Simulation summary

Calculations on tetraarsenic triselenide (As4Se3) (#62) with r²SCAN+D4 yield an enthalpy of formation of -0.1 eV per atom. Calculations on L21 ScPd2Al with r²SCAN yield an enthalpy of formation of -1.0 eV per atom. Calculations on Rb7CuF9 (#123) with r²SCAN yield an enthalpy of formation of -2.7 eV per atom. With r²SCAN, we obtain for KSiBO4 (#173) an enthalpy of formation of -2.7 eV per atom.